zinc-blende GaAs, H_i-Ga_As pair, net spin 0 μB at charge +1 and 1 μB at charge 0 by HISS (remark: the spin is unsure; such values missed their lab check) -> vertical emission energy if radiative (electron capture at charge +1) 0.75 eV, vertical photoionization energy (electron release from charge 0) 1.71 eV, vertical photoionization energy (hole release from charge +1) 0.97 eV
Cu [No. 225], Mn_Cu–Mn_Cu defect pair, 108-site supercell, 4.39 Å apart, on lattice sites 4.37 Å apart, sharing 2 host neighbours, parallel moments by RPBE on rescaled r²SCAN geometries (remark: the same calculation in r2SCAN missed its lab check on indium's pairs in Cu and Ag) -> binding energy (positive if they attract) 0.036 eV
V_O + 2H defect close to the β-Ga2O3(-201)/amorphous Al2O3 interface, 3.1 Å into the amorphous Al2O3 from interface 1 by TASK (remark: one site in one model; one charge is only metastable; the passivant doesn't stay bonded at the defect; its depth differs with its charge; the same calculation in HSE06 missed its lab check) -> transition level above valence band of β-Ga2O3 (+4/+3) 4.30 eV
TaN (tantalum nitride) [No. 189], ε-phase structure, in shear on (01-10) along [2-1-10], other stresses relaxed by r2SCAN -> strain energy (at 21% shear strain) 253.1 meV/atom, strain energy (at 24.5% shear strain) 336.3 meV/atom, strain energy (at 25.6% shear strain) 363.5 meV/atom, strain energy (at 28% shear strain) 420.2 meV/atom
Al(CH3)3* + WOF4* → Al(CH3)3F* + WOF3* on W(110) by harmonic transition-state theory on RPBE//rev-vdW-DF2 (remark: further bonds break past the saddle) -> log10 of the forward rate constant in s⁻¹ (200 °C, per site at unit coverages) 9.0, log10 of the forward rate constant in s⁻¹ (300 °C, per site at unit coverages) 9.7, log10 of the forward rate constant in s⁻¹ (400 °C, per site at unit coverages) 10.1
the aqueous oxidation of the Si-H bond of Si(GeH3)3-H (a cluster model of SiGe) by H2O2 with NH3, 3 further explicit waters, etchant at 1 mol/L, its parts already together, multistep oxidation by ωB97M-V/SMD//B3LYP-D4 (remark: this method missed its lab check; probably too high, as this functional overestimates saddles with a long O-O bond) -> electronic energy of the second transition state relative to the separated reactants (H-O forms, Si-H breaks, O-O breaks and H transfer) 66.1 kJ/mol
wurtzite ZnO, point defect Pd_Zn, charge 0, spin 1, about Cs symmetry, nucleus: Pd with 4 O at 2.12 to 2.14 Å, part of the defect and with the most spin by PBEsol on HSE06 geometries (remark: transition-metal guests' couplings missed their lab check; the orbital term is left out, and may be large) -> isotropic ¹⁰⁵Pd hyperfine coupling a 37.5 MHz, axial ¹⁰⁵Pd hyperfine coupling b (A∥ = a + 2b) -7.38 MHz
scission of the boron–oxygen bond of B(OH)2-OSi(OH)3, a cluster model of borosilicate glass, by HF2⁻ accompanied by NH4⁺ in water, 3 further explicit waters, etchant at 1 mol/L, its parts already together, associative path by PBE0-D3(BJ)/SMD//B3LYP-D4 (remark: this method missed its lab check) -> Gibbs energy of the first intermediate relative to the separated reactants (adduct, 25 °C) 8.6 kJ/mol
F-43m InAs host with zirconium incorporated at 3.12% of the indium lattice positions (5.6×10²⁰ cm⁻³), periodic array of neutral dopants, at the undoped r2SCAN+rVV10 lattice, site symmetry 222, no spin-orbit coupling by TASK on r²SCAN geometries (remark: the same calculation in HSE06 missed its lab check; another form is close in energy, and other methods may prefer it; dopant states pin the Fermi level, so the carrier count is an estimate) -> computed change in the band gap on doping (between the host-like band edges) 0.189 eV
the gas-phase protolysis NbH3Cl2 + H2 → NbH4Cl + HCl by PW6B95-D3(BJ)//ωB97X-D3(BJ) (remark: the same calculation in ωB97M-V missed its lab check on transition metals' reaction enthalpies) -> reaction enthalpy at 298 K 202.2 kJ/mol
oxygen vacancy (V_O) close to the interface of ZnO(11-20) with amorphous Al2O3, 2.3 Å into the ZnO from interface 1, total charge 0, reaction: the O vacancy + H2 → 2 H on its cations by HSE06 (remark: one path at one site in one model; more than one step, with one saddle converged; not checked against measurements) -> energy of the transition state relative to the neutral site alone and H2 in the gas 2.11 eV
tetragonal (P42/nmc) ZrO2 with uncompensated vacancies on 1.56% of the O sites, clamped to the polar phase's (111) plane at -2% biaxial strain, in its own lowest orientation, Zr32O63 cell by HSE06 on r²SCAN+rVV10 geometries (remark: the same calculation in r2SCAN+rVV10 missed its lab check) -> energy relative to the polar Pca21 film 7.4 meV per formula unit
wet-etch step in which aqueous OH⁻ and N(CH3)4⁺ together break the Si-N bond of the SiCN model Si(CH3)(OH)2-NHSiH3, 3 further explicit waters, etchant at 1 mol/L, its parts already together, associative path by PBE0-D3(BJ)/SMD//B3LYP-D4 (remark: this method missed its lab check) -> Gibbs energy of the reactant complex relative to the separated reactants (25 °C) -10.9 kJ/mol, Gibbs energy of the first transition state relative to the separated reactants (Si-O forms and H transfer, 25 °C) 51.8 kJ/mol, Gibbs energy of the intermediate relative to the separated reactants (adduct, 25 °C) 26.6 kJ/mol, Gibbs energy of the second transition state relative to the separated reactants (Si-N breaks and H transfer, 25 °C) 62.3 kJ/mol, Gibbs energy of the product complex relative to the separated reactants (25 °C) -43.0 kJ/mol
Si2H6* → SiH3SiH2* + H* over Si-terminated tetragonal MoSi2(112) in the presence of 2.4 (CH3)3CN per nm², 1.65 nm² cell by harmonic transition-state theory on optB88-vdW//rev-vdW-DF2 (remark: the same calculation in rev-vdW-DF2 missed its lab check on clean surfaces' barriers) -> log10 of the forward rate constant in s⁻¹ (200 °C) 3.1, log10 of the forward rate constant in s⁻¹ (300 °C) 4.5, log10 of the forward rate constant in s⁻¹ (400 °C) 5.5, log10 of the backward rate constant in s⁻¹ (300 °C, per site at unit coverages) -0.5, log10 of the reaction probability per collision from the gas (300 °C, if the layer doesn't block it) -6.8
Ta2AlC (tantalum aluminum carbide) [No. 194], point defect Fe_i by r2SCAN -> magnetic moment of Fe 1.93 μB, relaxation volume 9.1 Å³, shortest Fe-Al distance 2.24 Å, shortest Fe-Ta distance 2.60 Å
a-InGaZnO4 (low density, 4.75 g/cc), O atom (neighbours Ga at 1.86 Å (which has 4 O), In at 2.11 Å (5 O), In at 2.11 Å (5 O); 2.7 Å from the defect) at an O vacancy holding two H (charge 0; as two H on metals; the missing O was bonded to 2 In, 1 Ga and 1 Zn; nearest metals In at 2.0 Å, Ga at 2.3 Å, Zn at 2.6 Å, In at 2.6 Å and Zn at 3.5 Å) by HSE06 ΔSCF on r²SCAN geometries (remark: not checked against measurements; a learned potential made the glass; includes a lasting rearrangement of the glass) -> core-level O 1s binding-energy shift (relative to its element's mean in the defect-free film) 0.18 eV
perovskite CaTiO3 with 4 K on the Ca site and 4 Nb on the Ti site in 8 formula units, one quasi-random cell, stress-free, space group P1 by PBEsol (remark: not checked against measurements) -> highest zone-center optical phonon (40-atom cell, no LO-TO splitting) 878 cm-1
missing N atom near the interface of amorphous Al2O3 with amorphous Si3N4, 1.2 Å into the amorphous Si3N4 from interface 2, at a site bonded to 3 Si by HSE06 (remark: one site in one model; a metastable level; the defect moves or rebonds away from this site; this method missed its lab check; includes rebonding) -> vertical level above valence band of amorphous Si3N4 (charge 0 to -1) 3.80 eV, relaxation energy after the vertical transition (charge 0 to -1) 1.65 eV, vertical level above valence band of amorphous Si3N4 (charge -1 to 0) 0.80 eV, relaxation energy after the vertical transition (charge -1 to 0) 1.36 eV, mass-weighted displacement ΔQ between the charge states (0/-1) 12.0 amu^½ Å
periclase (MgO), point defect S_O, charge +1, spin 1/2, about D2h symmetry, nucleus: Mg with 5 O at 1.94 to 2.14 Å and 1 S at 2.32 Å, 2.32 Å from the atom with the most spin, mean of 4 alike by HSE06 (remark: the isotropic part lacks core polarization) -> isotropic ²⁵Mg hyperfine coupling a 1.94 MHz, axial ²⁵Mg hyperfine coupling b (A∥ = a + 2b) -0.59 MHz
amorphous InGaO_x (In/Ga = 3/1), O atom (bonded to 3 In; 3.23 Å from the defect) at interstitial H (charge -1; as H on metal; nearest metals In at 1.8 Å, In at 1.9 Å, In at 3.0 Å, In at 3.1 Å and In at 3.1 Å) by r2SCAN (remark: not checked against measurements; a learned potential made the glass; usually not the lowest form at this charge; without the cell's charged background, about 0.2 eV higher per unit of positive charge; with the core hole its sign may differ) -> initial-state O 1s binding-energy shift (relative to its element's mean in the defect-free film) -0.26 eV, initial-state O 1s binding-energy shift (relative to the same atom without the defect) -0.17 eV
Ru at the Σ3 (111)[1-10] symmetric tilt grain boundary (coherent twin) in fcc Rh, substituting for Rh, 5.33 solute atoms per nm² by PBEsol + Landauer transport (remark: the same calculation in r2SCAN missed its lab check on pure metals' clean boundaries; the solute hardly binds there; the solute's site lies off the boundary plane; may not be converged) -> specific resistance added to the clean boundary's 0.0536 fΩ m², specific resistance 0.131 fΩ m², mean electron reflection probability 22.4 %, Landauer conductance per area 1.706 ×10¹⁵ S/m²
CoCp2 adsorbed on Ge(100)-(2×1), with one Cl on each dimer atom, coverage 0.78 per nm², intact by r²SCAN+rVV10 (remark: the gap nearly closes, so it's sensitive to the cell and method) -> shortest nonbonded distance from adsorbate H to surface Cl 2.84 Å, largest change in Co-C bond length on adsorption -0.074 Å, largest change in C-C bond length on adsorption 0.015 Å
bare (110) facet of GaP, etch step (*P)2(*PBr)GaBr → the surface without it + GaBr(g) (GaBr leaving; once the site has reacted with 1 Br2), 1.25 nm² cell by HSE06-D3(BJ)//r²SCAN+rVV10 (remark: not checked against measurements) -> reaction energy (to the separated products) 3.38 eV, desorption energy of the gaseous product 1.43 eV
the aqueous cleavage of the Si-O bond of Si(OSiH3)3-OH (a cluster model of SiO2) by water (helped by HF), 3 further explicit waters, etchant at 1 mol/L, associative path by ωB97M-V/C-PCM//B3LYP-D4 (remark: this method missed its lab check) -> Gibbs energy of the reactant complex relative to the separated reactants (25 °C) 28.7 kJ/mol, Gibbs energy of the first transition state relative to the separated reactants (Si-O forms and 3 H transfers, 25 °C) 89.6 kJ/mol, Gibbs energy of the intermediate relative to the separated reactants (adduct, 25 °C) 64.0 kJ/mol, Gibbs energy of the second transition state relative to the separated reactants (Si-O breaks, 25 °C) 66.0 kJ/mol, Gibbs energy of the product complex relative to the separated reactants (25 °C) 31.2 kJ/mol
the reaction Si2Cl6* → SiCl2SiCl3* + Cl* on Si-terminated Mo3Si(110) precovered with 5.9 Br per nm², 1.35 nm² cell by harmonic transition-state theory on RPBE//rev-vdW-DF2 (remark: DFT didn't follow the whole path; may be too fast, as any rise to the separated fragments isn't counted) -> log10 of the reaction probability per collision from the gas (300 °C, if the layer doesn't block it) -28.5
rock-salt TaC, carbon-vacancy-assisted migration of carbon-site nitrogen, path: the lowest for long-range travel by RPBE (remark: a rival form or path lies close; not checked against measurements) -> lowest principal value of the saddle's elastic dipole less the ground state's orientation average (positive if it expands the crystal) 4.8 eV, middle principal value of the saddle's elastic dipole less the ground state's orientation average (positive if it expands the crystal) 10.3 eV, highest principal value of the saddle's elastic dipole less the ground state's orientation average (positive if it expands the crystal) 22.6 eV
single W atom adsorbed on the Pt(111) surface at a biaxial tensile strain of 3% by PBEsol (remark: not checked against measurements; the adatom is metastable, as it's lower once it enters or rearranges the surface) -> hopping diffusion barrier in the easiest direction 0.629 eV
gas-phase reaction Ir(iPr-amd)(chd) → Ir(chd) + iPr-amd, chd: 1,3-cyclohexadiene, iPr-amd: N,N'-diisopropylacetamidinato by a collision-limit estimate on r²SCAN-D4//PBE0-D3(BJ) (remark: not checked against measurements) -> log10 of an upper bound on the high-pressure rate constant in s⁻¹ (200 °C) -30.2
near-interface N_O in an a-Al2O3/a-InGaZnO4 stack, 0.4 Å into the amorphous Al2O3 from interface 2, at a site bonded to 2 Al + 2 In by TASK (remark: one site in one model; includes a wider rearrangement of the stack; not converged with the cell's size; an unsure charge correction; the same calculation in HSE06 missed its lab check) -> effective correlation energy U (charge +4) 0.34 eV, effective correlation energy U (charge +3) 0.19 eV
bixbyite In2O3, V_In-Mg_In pair, in its lowest form at each charge by HSE06 (remark: the pair may not be bound; its two charges lie on unlike sites or axes; not checked against measurements) -> transition level above valence band (-1/-3) 2.57 eV
near-interface V_Ga for Si3N4 on polar-face Al0.25Ga0.75N, 5.8 Å into the Al0.25Ga0.75N from interface 1, the metal face, (0001), of Al0.25Ga0.75N against Si3N4, at a site bonded to 4 N by HSE06 (remark: one site in one model; this method missed its lab check) -> transition level above valence band of amorphous Si3N4 (-1/-2) 1.13 eV, transition level below conduction band of amorphous Si3N4 (-1/-2) 3.32 eV, transition level above valence band of Al0.25Ga0.75N (-2/-3) 2.44 eV, transition level below conduction band of Al0.25Ga0.75N (-2/-3) 1.28 eV, transition level above valence band of amorphous Si3N4 (-2/-3) 1.62 eV, transition level below conduction band of amorphous Si3N4 (-2/-3) 2.83 eV
HfO2 (amorphous, 6.7 surface OH per nm²), N atom (in C6H16HfN2; bonded to 2 C and Hf; one of 2 alike) of the adsorbed product of the step O-H* + O-Hf(NEtMe)3* → (O)2Hf(NEtMe)2* + HNEtMe (earlier: Hf(NEtMe)4 binds at O-H and loses NEtMe as HNEtMe), coverage 0.84 per nm² by HSE06 ΔSCF on r²SCAN+rVV10 geometries (remark: not checked against measurements; one small patch, and a learned potential made the glass; the product may have lower forms) -> core-level N 1s binding-energy shift (relative to N bonded to 2 C and Hf in gaseous Hf(NEtMe)4) -0.96 eV